DFT (r2SCAN) gives a Ga atom (bonded to 5 O; 3.86 Å from the defect) at an O vacancy (charge +2; the missing O was bonded to 2 Ga and 1 Zn; nearest metals Zn at 1.8 Å, Ga at 2.0 Å, Ga at 2.4 Å, Ga at 3.0 Å and Zn at 3.2 Å) in amorphous Ga-Zn oxide (Ga:Zn = 1:1) (remark: not checked against measurements; a learned potential made the glass; without the cell's charged background, about 0.2 eV higher per unit of positive charge; with the core hole its sign may differ) an initial-state Ga 1s binding-energy shift (relative to its element's mean in the defect-free film) of 0.04 eV and an initial-state Ga 1s binding-energy shift (relative to the same atom without the defect) of -0.12 eV. DFT (r2SCAN) predicts that a Ga atom (bonded to 4 O; 3.32 Å from the defect) at an O vacancy holding one H (charge +1; as H on metal; the missing O was bonded to 3 Ga; nearest metals Ga at 1.6 Å, Ga at 2.7 Å, Ga at 3.2 Å, Ga at 3.4 Å and Zn at 3.4 Å) in amorphous Ga-Zn oxide (Ga:Zn = 2:1) (remark: not checked against measurements; a learned potential made the glass; without the cell's charged background, about 0.2 eV higher per unit of positive charge; with the core hole its sign may differ) has an initial-state Ga 1s binding-energy shift (relative to its element's mean in the defect-free film) of 0.13 eV and an initial-state Ga 1s binding-energy shift (relative to the same atom without the defect) of 0.03 eV.